Calculated properties

formula & symmetry & system & functional & moment within spheres of topmost atoms (Ce) [μB] \\
\hline
K3CeP2S8(010) surface & P2_1/c & K-terminated, with K and S beneath & r2SCAN+rVV10 & 0.99 \\